Calculated properties

With HSE06 on r2SCAN+rVV10 geometries, we obtain for the bilayer with HfSe2 below and SnSSe above, AbC BaC stacking, SnSSe layered Se-Sn-S from the bottom (stacking notation starts at the bottom, capitals mark anions, common in-plane lattice imposed on the layers) (remark: not checked against measurements) a Γ-point valence band edge referenced to the upper vacuum level of -6.441 eV, a contribution of layer 1 from the bottom to the valence band maximum of 99 %, a contribution of layer 2 from the bottom to the valence band maximum of 1 %, an energy of the conduction band bottom at M with the top-side vacuum level set to zero of -5.313 eV, a CBM weight on layer 1 from the bottom of 58 % and a CBM weight on layer 2 from the bottom of 42 %.
With DFT-LDA, we obtain for parallel bilayer CaBr2 (CdI2 prototype) in the eclipsed AA stacking AbC AbC (site letters run upward through the stack, cations lowercase and anions uppercase) (remark: not checked against measurements) an E_v vs. top-surface vacuum level of -7.542 eV and a conduction band minimum relative to the top vacuum level of -3.105 eV.
Calculations on 2L WSSe (SeWS–SWSe, AbA BcB stacking) (strain: +4% biaxial, stacking order: bottom → top, anions: uppercase) with r2SCAN+rVV10 (remark: not checked against measurements) yield a Γ-point valence band edge referenced to the upper vacuum level of -4.641 eV, a contribution of layer 1 from the bottom to the valence band maximum of 46 %, a contribution of layer 2 from the bottom to the valence band maximum of 54 %, an energy of the conduction band bottom at K with the top-side vacuum level set to zero of -4.218 eV, a CBM weight on layer 1 from the bottom of 100 % and a CBM weight on layer 2 from the bottom of 0.00 %.
Calculations on a bilayer of GaSe-type Ga2SeTe (Se-Ga-Ga-Te from the bottom) on ZrSe2 in AbC AbbA stacking (stacking notation starts at the bottom, capitals mark anions, common in-plane lattice imposed on the layers) with HSE06 on r2SCAN+rVV10 geometries (remark: not checked against measurements) yield a Γ-point valence band edge referenced to the upper vacuum level of -5.322 eV, a contribution of layer 1 from the bottom to the valence band maximum of 0.00 %, a contribution of layer 2 from the bottom to the valence band maximum of 100 %, an energy of the conduction band bottom at M with the top-side vacuum level set to zero of -4.631 eV, a CBM weight on layer 1 from the bottom of 98 % and a CBM weight on layer 2 from the bottom of 2 %.
With optB86b-vdW, we obtain for the AbbA CbbC-stacked GaSe-type Ga2SeTe bilayer, upper layer Te-Ga-Ga-Se and lower layer Se-Ga-Ga-Te from the bottom (site letters run upward through the stack, cations lowercase and anions uppercase) (remark: not checked against measurements) an E_v vs. top-surface vacuum level of -5.548 eV and a conduction band minimum relative to the top vacuum level of -4.520 eV.
With DFT-LDA, we obtain for a 5-layer MoSe2 stack with AbA CaC AbA BcB CaC stacking (site letters run upward through the stack, cations lowercase and anions uppercase) (remark: not checked against measurements) an E_v vs. top-surface vacuum level of -5.273 eV and a conduction band minimum relative to the top vacuum level of -4.496 eV.
With DFT (r2SCAN), we obtain for the SnS-type SiSe monolayer (geometry optimization started from a polar phase) (remark: not checked against measurements; another form is lower than the polar one) an E_v vs. top-surface vacuum level of -5.309 eV and a conduction band minimum relative to the top vacuum level of -3.751 eV.
With DFT-LDA, we obtain for a SnS2-supported SnSSe layer (S-Sn-Se bottom to top) in AbC BcA registry (stacking notation starts at the bottom, capitals mark anions, common in-plane lattice imposed on the layers) (remark: not checked against measurements) an E_v vs. top-surface vacuum level of -6.009 eV and a conduction band minimum relative to the top vacuum level of -5.460 eV.
Calculations on a SnS2-supported ZrSSe layer (Se-Zr-S bottom to top) in AbC BcA registry (stacking notation starts at the bottom, capitals mark anions, common in-plane lattice imposed on the layers) with optB86b-vdW (remark: not checked against measurements) yield an E_v vs. top-surface vacuum level of -5.899 eV and a conduction band minimum relative to the top vacuum level of -5.426 eV.
With rev-vdW-DF2, we obtain for a bilayer of PtSSe (S-Pt-Se from the bottom) on PtSSe (Se-Pt-S from the bottom) in AcB AcB stacking (site letters run upward through the stack, cations lowercase and anions uppercase) (remark: not checked against measurements) an E_v vs. top-surface vacuum level of -4.953 eV and a conduction band minimum relative to the top vacuum level of -4.563 eV.
With DFT-LDA, we obtain for a HfSe2-supported ZrSSe layer (Se-Zr-S bottom to top) in AbC BcA registry (stacking notation starts at the bottom, capitals mark anions, common in-plane lattice imposed on the layers) (remark: not checked against measurements; rough, as the gap is nearly or fully closed) an E_v vs. top-surface vacuum level of -5.502 eV and a conduction band minimum relative to the top vacuum level of -5.438 eV.
With HSE06 on r2SCAN+rVV10 geometries, we obtain for an antiparallel heterostructure with CdI2-type ZnBr2 as the upper layer and PtSe2 as the lower layer, AbC BaC stacked (stacking notation starts at the bottom, capitals mark anions, common in-plane lattice imposed on the layers) (remark: not checked against measurements) a Γ-point valence band edge referenced to the upper vacuum level of -6.009 eV, a contribution of layer 1 from the bottom to the valence band maximum of 100 %, a contribution of layer 2 from the bottom to the valence band maximum of 0.00 %, an energy of the conduction band bottom at 0.44 of the Γ-to-M distance, measured from the vacuum level above of -4.052 eV, a CBM weight on layer 1 from the bottom of 98 % and a CBM weight on layer 2 from the bottom of 2 %.
With rev-vdW-DF2, we obtain for a bilayer of GaSe-type GaInSe2 (Se-In-Ga-Se from the bottom) on ZrSe2 in AbC AccA stacking (stacking notation starts at the bottom, capitals mark anions, common in-plane lattice imposed on the layers) (remark: not checked against measurements) an E_v vs. top-surface vacuum level of -5.607 eV and a conduction band minimum relative to the top vacuum level of -5.013 eV.
With r2SCAN+rVV10, we obtain for an AbC BcA-stacked parallel MgCl2-on-ZrS2 heterobilayer (stacking notation starts at the bottom, capitals mark anions, common in-plane lattice imposed on the layers) (remark: not checked against measurements) a Γ-point valence band edge referenced to the upper vacuum level of -6.708 eV, a contribution of layer 1 from the bottom to the valence band maximum of 100 %, a contribution of layer 2 from the bottom to the valence band maximum of 0.00 %, an energy of the conduction band bottom at M with the top-side vacuum level set to zero of -5.258 eV, a CBM weight on layer 1 from the bottom of 100 % and a CBM weight on layer 2 from the bottom of 0.00 %.
Calculations on AlS/PtS2 bilayer with AlS in the GaSe structure on top, parallel, AbC AbbA stacking (stacking notation starts at the bottom, capitals mark anions, common in-plane lattice imposed on the layers) with rev-vdW-DF2 (remark: not checked against measurements) yield an E_v vs. top-surface vacuum level of -5.997 eV and a conduction band minimum relative to the top vacuum level of -4.513 eV.
With r2SCAN+rVV10, we obtain for untwisted (0°) bilayer MgCl2 in the AbC BcA registry (site letters run upward through the stack, cations lowercase and anions uppercase) (remark: not checked against measurements) an energy of the top of the valence band measured from the vacuum level on the upper side, at 0.21 of the distance from Γ to K of -8.571 eV, a contribution of layer 1 from the bottom to the valence band maximum of 50 % and a contribution of layer 2 from the bottom to the valence band maximum of 50 %.